Computed values

1. first intermediate on the OH⁻ route, with N(CH₃)₄⁺, for aqueous cleavage of the Ge–Si bond of Ge(SiH₃)₂(OH)–SiH₃ (cluster model of SiGe), 3 further explicit waters, etchant at 1 mol/L, its parts already together, associative path; at this point: adduct: ωB97M-V/SMD//B3LYP-D4 Wiberg bond index of the Ge–Si bond to the leaving group 0.96, IAO atomic charge at the Ge centre 0.34 e, charge of the departing Si atom in the intrinsic atomic orbital basis 0.43 e
2. first transition state in the aqueous oxidation of the Ge-Si bond of GeH2(OH)-SiH3 (a cluster model of SiGe) by H2O2 with NH3, 3 further explicit waters, etchant at 1 mol/L, its parts already together, multistep oxidation; at this point: Si-O forms: ωB97M-V/SMD//B3LYP-D4 Wiberg bond index of the Ge–Si bond to the leaving group 0.96, IAO atomic charge at the Ge centre 0.63 e, charge of the departing Si atom in the intrinsic atomic orbital basis 0.48 e